Computed values

Q: What does DFT-r2SCAN give for orthorhombic GaIn3Hf8C4 in Imm2?
A: The volume is 17.2 Å³ per atom.

Q: What does r2SCAN+D3(BJ) give for the neutral Vac_La defect in orthorhombic TaLaN2O in Pbcm (40 atoms/cell)?
A: The net spin moment of the cell is 3 μB and the largest spin moment on one atom is 0.369 μB.